Simulation summary

With r²SCAN+rVV10 shifted to the HSE06 gap, we obtain for orthorhombic C$_3$H$_8$ClNO$_2$ (P2$_1$2$_1$2$_1$) a threshold energy for direct absorption of 1 per micrometer of 6.51 eV, a calculated absorption edge offset above E$_g$ of 0.13 eV, a threshold energy for direct absorption of 10 per micrometer of 8.04 eV, a linear absorption coefficient (direct transitions, 589 nm) of 0.00 per μm and an ideal solar cell efficiency for a 0.5 μm thick absorber with direct absorption only of 0.0 %.
Calculations on monoclinic BaVAs$_2$O$_8$ (P2$_1$/c) with r²SCAN+U shifted to the HSE06 gap yield a threshold energy for direct absorption of 1 per micrometer of 4.18 eV, a calculated absorption edge offset above E$_g$ of 0.03 eV, a threshold energy for direct absorption of 10 per micrometer of 6.21 eV, a linear absorption coefficient (direct transitions, 589 nm) of 0.00 per μm and an ideal solar cell efficiency for a 0.5 μm thick absorber with direct absorption only of 0.0 %.
Calculations on rhombohedral LiTl2AsBr6 (R-3, no. 148) with r²SCAN+rVV10 shifted to the HSE06 gap yield a threshold energy for direct absorption of 1 per micrometer of 3.54 eV, a calculated absorption edge offset above E$_g$ of 0.32 eV, a threshold energy for direct absorption of 10 per micrometer of 3.57 eV, a linear absorption coefficient (direct transitions, 589 nm) of 0.00 per μm and an ideal solar cell efficiency for a 0.5 μm thick absorber with direct absorption only of 1.0 %.
Calculations on tetragonal TlAgCoCl$_4$ (I$\bar{4}$) with r²SCAN+U+rVV10 shifted to the HSE06 gap yield a threshold energy for direct absorption of 1 per micrometer of 3.87 eV, a calculated absorption edge offset above E$_g$ of 0.14 eV, a threshold energy for direct absorption of 10 per micrometer of 5.27 eV, a linear absorption coefficient (direct transitions, 589 nm) of 0.00 per μm and an ideal solar cell efficiency for a 0.5 μm thick absorber with direct absorption only of 0.1 %.
With r²SCAN shifted to the HSE06 gap, we obtain for BeGa2S4 (I-42m) a threshold energy for direct absorption of 1 per micrometer of 3.50 eV, a calculated absorption edge offset above E$_g$ of 0.08 eV, a threshold energy for direct absorption of 10 per micrometer of 4.35 eV, a linear absorption coefficient (direct transitions, 589 nm) of 0.00 per μm and an ideal solar cell efficiency for a 0.5 μm thick absorber with direct absorption only of 1.2 %.
Calculations on rhombohedral CsKPb$_2$Cl$_6$ (R3) with r²SCAN+rVV10 shifted to the HSE06 gap yield a threshold energy for direct absorption of 1 per micrometer of 3.61 eV, a calculated absorption edge offset above E$_g$ of 0.03 eV, a threshold energy for direct absorption of 10 per micrometer of 4.09 eV, a linear absorption coefficient (direct transitions, 589 nm) of 0.00 per μm and an ideal solar cell efficiency for a 0.5 μm thick absorber with direct absorption only of 0.8 %.
Calculations on triclinic C10H9CdNO8 (P-1, no. 2) with r²SCAN+rVV10 shifted to the HSE06 gap yield a threshold energy for direct absorption of 1 per micrometer of 4.17 eV, a calculated absorption edge offset above E$_g$ of 0.05 eV, a threshold energy for direct absorption of 10 per micrometer of 4.23 eV, a linear absorption coefficient (direct transitions, 589 nm) of 0.00 per μm and an ideal solar cell efficiency for a 0.5 μm thick absorber with direct absorption only of 0.0 %.
Calculations on monoclinic Li$_6$NClF$_2$ (C2/m) with r²SCAN shifted to the HSE06 gap yield a threshold energy for direct absorption of 1 per micrometer of 3.12 eV, a calculated absorption edge offset above E$_g$ of 0.07 eV, a threshold energy for direct absorption of 10 per micrometer of 4.00 eV, a linear absorption coefficient (direct transitions, 589 nm) of 0.00 per μm and an ideal solar cell efficiency for a 0.5 μm thick absorber with direct absorption only of 3.3 %.
Calculations on triclinic MgSb$_2$O$_2$(PO$_4$)$_2$ (P1) with r²SCAN shifted to the HSE06 gap yield a threshold energy for direct absorption of 1 per micrometer of 4.06 eV, a calculated absorption edge offset above E$_g$ of 0.16 eV, a threshold energy for direct absorption of 10 per micrometer of 4.22 eV, a linear absorption coefficient (direct transitions, 589 nm) of 0.00 per μm and an ideal solar cell efficiency for a 0.5 μm thick absorber with direct absorption only of 0.0 %.
Calculations on Gd3O4Cl (Cmcm) with r²SCAN shifted to the HSE06 gap yield a threshold energy for direct absorption of 1 per micrometer of 5.80 eV, a calculated absorption edge offset above E$_g$ of 0.37 eV, a threshold energy for direct absorption of 10 per micrometer of 6.09 eV, a linear absorption coefficient (direct transitions, 589 nm) of 0.00 per μm and an ideal solar cell efficiency for a 0.5 μm thick absorber with direct absorption only of 0.0 %.
With r²SCAN+rVV10 shifted to the HSE06 gap, we obtain for CH3ON5 (Cc) a threshold energy for direct absorption of 1 per micrometer of 4.50 eV, a calculated absorption edge offset above E$_g$ of 0.00 eV, a threshold energy for direct absorption of 10 per micrometer of 4.62 eV, a linear absorption coefficient (direct transitions, 589 nm) of 0.00 per μm and an ideal solar cell efficiency for a 0.5 μm thick absorber with direct absorption only of 0.0 %.
Calculations on monoclinic K$_2$Hg$_3$Br$_8$ (C2/m) with r²SCAN+rVV10 shifted to the HSE06 gap yield a threshold energy for direct absorption of 1 per micrometer of 3.69 eV, a calculated absorption edge offset above E$_g$ of 0.32 eV, a threshold energy for direct absorption of 10 per micrometer of 4.00 eV, a linear absorption coefficient (direct transitions, 589 nm) of 0.00 per μm and an ideal solar cell efficiency for a 0.5 μm thick absorber with direct absorption only of 0.5 %.
With r²SCAN+U shifted to the HSE06 gap, we obtain for rhombohedral NaCoF$_6$ (R$\bar{3}$m) a threshold energy for direct absorption of 1 per micrometer of 2.89 eV, a calculated absorption edge offset above E$_g$ of 0.16 eV, a threshold energy for direct absorption of 10 per micrometer of 3.19 eV, a linear absorption coefficient (direct transitions, 589 nm) of 0.00 per μm and an ideal solar cell efficiency for a 0.5 μm thick absorber with direct absorption only of 5.6 %.
With r²SCAN shifted to the HSE06 gap, we obtain for monoclinic K$_3$CaHAs$_2$O$_8$ (C2/m) a threshold energy for direct absorption of 1 per micrometer of 6.68 eV, a calculated absorption edge offset above E$_g$ of 0.72 eV, a threshold energy for direct absorption of 10 per micrometer of 7.14 eV, a linear absorption coefficient (direct transitions, 589 nm) of 0.00 per μm and an ideal solar cell efficiency for a 0.5 μm thick absorber with direct absorption only of 0.0 %.
Calculations on trigonal CsPbScI$_6$ (P312) with r²SCAN+rVV10 shifted to the HSE06 gap yield a threshold energy for direct absorption of 1 per micrometer of 3.47 eV, a calculated absorption edge offset above E$_g$ of 0.05 eV, a threshold energy for direct absorption of 10 per micrometer of 3.47 eV, a linear absorption coefficient (direct transitions, 589 nm) of 0.00 per μm and an ideal solar cell efficiency for a 0.5 μm thick absorber with direct absorption only of 1.4 %.
With r²SCAN shifted to the HSE06 gap + spin-orbit coupling, we obtain for trigonal RbCaBiBr$_6$ (P312) a threshold energy for direct absorption of 1 per micrometer of 3.23 eV, a calculated absorption edge offset above E$_g$ of 0.01 eV, a threshold energy for direct absorption of 10 per micrometer of 3.36 eV, a linear absorption coefficient (direct transitions, 589 nm) of 0.00 per μm and an ideal solar cell efficiency for a 0.5 μm thick absorber with direct absorption only of 2.6 %.
Calculations on orthorhombic rubidium guanidinate (Pnma) with r²SCAN+rVV10 shifted to the HSE06 gap yield a threshold energy for direct absorption of 1 per micrometer of 5.58 eV, a calculated absorption edge offset above E$_g$ of 0.16 eV, a threshold energy for direct absorption of 10 per micrometer of 6.06 eV, a linear absorption coefficient (direct transitions, 589 nm) of 0.00 per μm and an ideal solar cell efficiency for a 0.5 μm thick absorber with direct absorption only of 0.0 %.
Calculations on trigonal AcAlPuO$_6$ (P312) with r²SCAN shifted to the HSE06 gap yield a threshold energy for direct absorption of 1 per micrometer of 2.83 eV, a calculated absorption edge offset above E$_g$ of 0.17 eV, a threshold energy for direct absorption of 10 per micrometer of 3.48 eV, a linear absorption coefficient (direct transitions, 589 nm) of 0.00 per μm and an ideal solar cell efficiency for a 0.5 μm thick absorber with direct absorption only of 5.1 %.
Calculations on orthorhombic RbPaNpO$_6$ (Imma) with r²SCAN shifted to the HSE06 gap yield a threshold energy for direct absorption of 1 per micrometer of 4.39 eV, a calculated absorption edge offset above E$_g$ of 0.62 eV, a threshold energy for direct absorption of 10 per micrometer of 4.52 eV, a linear absorption coefficient (direct transitions, 589 nm) of 0.00 per μm and an ideal solar cell efficiency for a 0.5 μm thick absorber with direct absorption only of 0.0 %.
With r²SCAN shifted to the HSE06 gap, we obtain for rhombohedral KNa$_3$FeH$_6$ (R$\bar{3}$m) a threshold energy for direct absorption of 1 per micrometer of 3.17 eV, a calculated absorption edge offset above E$_g$ of 0.47 eV, a threshold energy for direct absorption of 10 per micrometer of 5.30 eV, a linear absorption coefficient (direct transitions, 589 nm) of 0.00 per μm and an ideal solar cell efficiency for a 0.5 μm thick absorber with direct absorption only of 2.9 %.
With r²SCAN shifted to the HSE06 gap, we obtain for monoclinic PbAcO$_2$F (P2$_1$/m) a threshold energy for direct absorption of 1 per micrometer of 3.85 eV, a calculated absorption edge offset above E$_g$ of 0.23 eV, a threshold energy for direct absorption of 10 per micrometer of 4.61 eV, a linear absorption coefficient (direct transitions, 589 nm) of 0.00 per μm and an ideal solar cell efficiency for a 0.5 μm thick absorber with direct absorption only of 0.2 %.
With r²SCAN+rVV10 shifted to the HSE06 gap, we obtain for Na3Pr2TmSe6 (C2/m) (remark: 4f levels left out) a threshold energy for direct absorption of 1 per micrometer of 3.32 eV, a calculated absorption edge offset above E$_g$ of 0.76 eV, a threshold energy for direct absorption of 10 per micrometer of 3.42 eV, a linear absorption coefficient (direct transitions, 589 nm) of 0.00 per μm and an ideal solar cell efficiency for a 0.5 μm thick absorber with direct absorption only of 2.0 %.
With r²SCAN shifted to the HSE06 gap, we obtain for monoclinic La$_2$O$_2$(O$_2$) (C2/m) a threshold energy for direct absorption of 1 per micrometer of 4.71 eV, a calculated absorption edge offset above E$_g$ of 0.19 eV, a threshold energy for direct absorption of 10 per micrometer of 6.17 eV, a linear absorption coefficient (direct transitions, 589 nm) of 0.00 per μm and an ideal solar cell efficiency for a 0.5 μm thick absorber with direct absorption only of 0.0 %.
With r²SCAN shifted to the HSE06 gap, we obtain for monoclinic zinc iodate (P2$_1$) a threshold energy for direct absorption of 1 per micrometer of 4.82 eV, a calculated absorption edge offset above E$_g$ of 0.07 eV, a threshold energy for direct absorption of 10 per micrometer of 5.13 eV, a linear absorption coefficient (direct transitions, 589 nm) of 0.00 per μm and an ideal solar cell efficiency for a 0.5 μm thick absorber with direct absorption only of 0.0 %.